Simulation summary

vacuum-separated ZrO$_2$ (001) slab containing 6 cation layers and constructed from the monoclinic structure (space group P21/c), 2×1 cell, bare, doped with 1 Al for Zr and 1 interstitial H per 54 Å² cell, dopants in the second cation layer / r2SCAN+rVV10 (remark: not checked against measurements) / mean effective co-ordination number of aluminum: 5.6 / mean distance from Al to its bonded neighbours: 1.914 Å / mean net atomic charge of Al from Bader analysis: 2.52 e / shortest d(Al–H): 2.37 Å / average change in the vectors between bonded atoms far from any dopant: 0.02 Å